| formula | case | method | remark | Huang Rhys factor (charge +1, from the geometry of charge 0) |
|---|---|---|---|---|
| α-quartz silica | boron-on-silicon substitution (BSi), N↑ − N↓ equivalent to 2 μB at q = +1 and 1 μB at q = 0, higher-lying local minimum at q = +1 | r2SCAN | the same atoms are lower as another defect; one charge would lose its carrier to a band; one vibration describes it poorly; from an extrapolated curve; such values missed their lab check | 13 |